Computed values

r²SCAN+rVV10 run on hydroxylated monoclinic ZrO₂(-111) facet bearing 4.5 bridging OH groups per square nanometer, inhibitor layer of butanal (bound by butanal + H* → C4H9O*), lateral cell area 1.33 nm², 0.8 molecules per square nanometre finished: mean length of the C-O bonds to the surface = 1.37 Å, mean length of the O-Zr bonds to the surface = 2.34 Å, mean Bader charge of a molecule's largest adsorbed fragment = 0.57 e, change in the cell's dipole moment from the uninhibited surface (positive if its positive end points outward) = 0.11 e Å
DFT-r2SCAN run on zinc-blende BP (F-43m), O on P's site, charge -1, O relaxed off the site finished: displacement of O from the lattice site = 0.59 Å
DFT (LDA) run on polar orthorhombic (Pca21) ZrO2 with Ce on 6.25% of the cation sites, (001) film at -3% biaxial strain, one quasi-random Zr30Ce2O64 cell, uniform polarization reversal through the tetragonal structure (remark: not checked against measurements) finished: switching barrier = 24.2 meV per formula unit, energy of the reversed state relative to the start, with the dopants left in place = 2.8 meV per formula unit, spontaneous polarization (half the charge switched along c) = 60.6 μC/cm²
LAK on r²SCAN geometries run on melt-quenched amorphous InGaZnO₄ (quench rate 270 K/ps), In atom (neighbours O at 2.04, 2.05, 2.11, 2.20 and 2.36 Å; nearest metal Zn at 3.06 Å; 4.36 Å from the defect) at interstitial H (charge 0; as H on metal; nearest metals Zn at 1.8 Å, In at 2.1 Å, In at 2.7 Å, Ga at 3.2 Å and In at 3.5 Å) (remark: a learned potential made the glass; the structure isn't a minimum in HSE06; this form is never the stable one in HSE06) finished: net s spin on the atom (in its PAW sphere) = -0.002 electrons, net p spin on the atom (in its PAW sphere) = 0.000 electrons, net d spin on the atom (in its PAW sphere) = 0.001 electrons
r²SCAN+rVV10 run on calcium- and hafnium-codoped wurtzite Al₀.₆₇Sc₀.₃₃N, with 8.33% and 8.33% of cation sites occupied, respectively, fully relaxed, single Al₂₄Sc₁₆Hf₄Ca₄N₄₈ SQS, single domain (remark: this method missed its lab check; functionals disagree widely) finished: piezoelectric constant d33,f of a clamped film (along c) = 21.60 pm/V
r²SCAN-D4//PBE0-D3(BJ) run on gas-phase reaction SiH3(nPr) → SiH2 + C3H8 (remark: the same calculation in ωB97M-V missed its lab check) finished: activation enthalpy at 298 K (one step) = 271.9 kJ/mol
ωB97M-V//PBE0-D3(BJ) run on the gas-phase reaction Ga(dmamp)3 → Ga(dmamp)2 + dmamp, dmamp: 1-dimethylamino-2-methyl-2-propoxo (remark: not checked against measurements) finished: bond dissociation enthalpy at 298 K = 402.7 kJ/mol, Gibbs energy of reaction at 298 K and 1 bar = 330 kJ/mol, Gibbs energy of reaction at 500 K and 1 bar = 280 kJ/mol, Gibbs energy of reaction at 700 K and 1 bar = 229 kJ/mol
harmonic transition-state theory on optB88-vdW//rev-vdW-DF2 run on WO₂Cl₂* → WOCl₂* + O* on the Si-terminated tetragonal WSi₂(112) surface (remark: the same calculation in rev-vdW-DF2 missed its lab check on barriers; an earlier saddle may be higher; it probably has a faster way to split) finished: log10 of the forward rate constant in s⁻¹ (200 °C) = 2.0, log10 of the forward rate constant in s⁻¹ (300 °C) = 3.9, log10 of the forward rate constant in s⁻¹ (400 °C) = 5.2, log10 of the reaction probability per collision from the gas (300 °C) = 0.0